First-principles data

* Ir3Al on amorphous HfO2: r2SCAN (remark: a learned potential made the glass; this method failed a lab check: effective work function on HfO₂) WF_eff 4.43 eV
* Ta(110)/Sr-terminated SrHfO3(101): r2SCAN+rVV10 with HSE06 band edges ΦBn 1.24 eV
* B6 Re2 Ti5 [#65], partner: Cu(111): r2SCAN r2SCAN work of adhesion to Cu(111) 3.56 J/m2
* cubic HfN(100) on hexagonal BeO(10-10), lattice match 2: r2SCAN+rVV10 with HSE06 band edges (remark: this method failed a lab check: a barrier's change between two metals on one substrate) ΦBn 3.40 eV, ΦBp 6.20 eV
* C1 N1 Ta4 [#149]: r2SCAN+rVV10 crystal density 15.46 g/cm3, decomposition energy (negative if stable) 16 meV atom⁻¹, cohesive energy of the solid 8.54 eV atom⁻¹, N(EF) 0.30 per eV per atom
* orthorhombic HfSi(110) deposited on c-BN(110), lattice match 2: r2SCAN+rVV10 shortest nearest-neighbour distance across the interface 2.00 angstrom, dipole potential step across the interface -0.677 eV
* C2 F1 Na1 Ta2 [#129], (001) face: r2SCAN surface formation energy 0.31 J/m2
* Ca1 O3 Sn1 [#62]: r2SCAN crystal density 5.55 g/cm3, decomposition energy (negative if stable) -24 meV atom⁻¹, cohesive energy of the solid 5.27 eV atom⁻¹; vs measured: density 5.572 g/cm³ (perovskite type, X-ray cell volume)